DFT results

## Cu$_{2}$ZnSnS$_{3}$Se in P1, substitutional As on the S site (site 2 of 3), substituted fraction x = 1/12
PBEsol results
substitutional energy: 1.36 eV

## PdZn7 in Fm-3m, neutral Zn vacancy (next to 2 Pd and 10 Zn), 32-atom cell, Pd-rich
MACE-MPA-0 (machine-learned potential) results
energy of formation: 0.27 eV